an adlayer of cod on Ir(100), 1.86 nm² cell, cod: 1,5-cyclooctadiene by r2SCAN+rVV10//rev-vdW-DF2 (remark: not checked against measurements; may be too high, as it was run without spin) → mean adsorption energy per adsorbate (negative if bound) (0.5 per nm²) -3.34 eV, mean adsorption energy per adsorbate (negative if bound) (1.1 per nm²) -3.30 eV, mean adsorption energy per adsorbate (negative if bound) (1.6 per nm²) -3.13 eV, mean adsorption energy per adsorbate (negative if bound) (2.7 per nm²) -2.55 eV, mean adsorption energy per adsorbate (negative if bound) (3.2 per nm²) -2.28 eV
an adlayer of N(CH3)3 on Al/Cu-terminated η2-CuAl(001) (axes b < c < a), 1.23 nm² cell by rev-vdW-DF2 (remark: not checked against measurements) → mean adsorption energy per adsorbate (negative if bound) (0.8 per nm²) -1.25 eV, mean adsorption energy per adsorbate (negative if bound) (1.6 per nm²) -1.19 eV, mean adsorption energy per adsorbate (negative if bound) (2.4 per nm²) -1.11 eV
an adlayer of CO on Rh(100), 1.16 nm² cell by rev-vdW-DF2 → mean adsorption energy per adsorbate (negative if bound) (12.0 per nm²) -1.91 eV, mean adsorption energy per adsorbate (negative if bound) (13.8 per nm²) -1.80 eV
an adlayer of NO on Al-terminated Ni2Al3(10-11), 1.21 nm² cell by RPBE//rev-vdW-DF2 (remark: not checked against measurements; the surface itself rearranges; at best metastable in rev-vdW-DF2) → mean adsorption energy per adsorbate (negative if bound) (5.8 per nm²) -2.94 eV
an adlayer of AlF on Al-terminated NiAl(100), 1.0 nm² cell by rev-vdW-DF2 (remark: not checked against measurements; lies above a mixture of thinner and denser layers in rev-vdW-DF2) → mean adsorption energy per adsorbate (negative if bound) (6.0 per nm²) -2.20 eV